First-principles data

Y$_{5}$Pd$_{2}$Pb (space group I4/mcm) by r2SCAN meta-GGA -> magnetic moment per atom 0.00 μB/atom
cubic yttrium oxyfluoride (space group F$\bar{4}$3m) by r2SCAN+D4 -> magnetic moment per atom 0.00 μB/atom
Li2WO4 (space group Fd-3m) by r2SCAN meta-GGA -> magnetic moment per atom 0.00 μB/atom
InSnF$_{3}$ (space group R3c) by optB86b-vdW -> magnetic moment per atom 0.00 μB/atom
Ba$_{2}$Pd$_{6}$Cd (space group R$\bar{3}$m) by r2SCAN meta-GGA -> magnetic moment per atom 0.00 μB/atom
RbK3S4 (space group P-3m1) by r2SCAN+rVV10 -> magnetic moment per atom 0.00 μB/atom
Sr2FeO4 (space group I4/mmm) by r2SCAN meta-GGA (remark: the magnetic order is undecided) -> magnetic moment per atom 0.54 μB/atom
NbICl (space group F$\bar{4}$3m) by r2SCAN meta-GGA -> magnetic moment per atom 0.00 μB/atom